1. a parallel bilayer of CdCl2 on HfSe2 in AbC BcA stacking, sites lettered from the bottom, anions in capitals, strained to a common lattice: r²SCAN+rVV10 (remark: not checked against measurements) valence band maximum relative to the vacuum above (at Γ) -5.929 eV, share of the valence band maximum on layer 1 from the bottom 100 %, share of the valence band maximum on layer 2 from the bottom 0.00 %, conduction band minimum relative to the vacuum above (at M) -4.926 eV, share of the conduction band minimum on layer 1 from the bottom 100 %, share of the conduction band minimum on layer 2 from the bottom 0.00 %
2. additional O atom in a-ZrB₂, averaged over structural models, ZPE neglected: DFT (r2SCAN) (remark: not checked against measurements; a most stable site has a host atom moved to another place, and a lower one may have been missed; a cell of the glass isn't fully settled; a learned potential made the glass) solution energy at the most stable site (per atom, from triplet O2 gas) -4.21 eV